First-principles data

At the PBE+D3(BJ) level, AlBNP [P-6m2] (+1% strain applied along the [11-20] axis) shows a cell volume per atom of 14.1 Å^3/atom. At the PBEsol level, LaPt<sub>2</sub>GeSi [Pmm2] (ε<sub>biax</sub> = +4.5% in the (100) plane) shows a density of electronic states g(E) within roughly 0.2 eV on either side of the Fermi level of 0.568 states/eV per atom, a ΔE vs. the undeformed cell of 47.98 meV/atom and a half-trace of the in-plane stress tensor (compression negative) of 8.473 GPa. According to PBE, SnHfSiO<sub>6</sub> [P2] (remark: doubtful) has a directional harmonic mean hole mass ⟨1/m<sub>h</sub>*⟩⁻¹ of 2.946 m_0. At the PBEsol level, ScCd [Pm-3m] (same cell size and shape as ScPt) shows a density of electronic states g(E) within roughly 0.2 eV on either side of the Fermi level of 1.161 states/eV per atom, an average v<sub>F</sub> of 2.974 10⁵ m/s, a Hill shear modulus of 50.01 GPa, a polycrystalline Young's modulus (Hill) of 136.6 GPa, a C11 of 188.8 GPa and a C12 of 159.2 GPa. According to PBEsol, NiAg [R-3m] has a cell volume per atom of 13.5 Å^3/atom. At the PBEsol level, Au<sub>4</sub>AgIn<sub>2</sub>Sn [Pmm2] shows a ΔE<sub>f</sub> of -0.15 eV atom⁻¹. At the LDA (VWN) level, Mn<sub>6</sub>IrPd [P-6m2] (-1.6% strain applied along the [0001] axis) shows a calculated energy band gap of 0.00 eV. At the PBEsol level, ScAl5N6 [C2/m] (+2% uniaxial strain along [010]) shows an effective mass of electrons of 0.48 m_0.